We ran DFT-HSE06 on the (010) surface plane of double perovskite RhZnLa₂O₆ (5.7 Å film) (remark: doubtful: this k-mesh is coarse for a metal) and found that its ionization potential is 6.07 eV.